{"formula": "H₂ on Br/Mo(321) at an Br precoverage of 7.2 atoms/nm²", "case": "periodic surface cell of 1.11 square nanometres", "xc": "rev-vdW-DF2", "shortest H–Mo bond length between adsorbate and surface [Å]": 1.94, "H–H bond distance in the adsorbate [Å]": 0.84}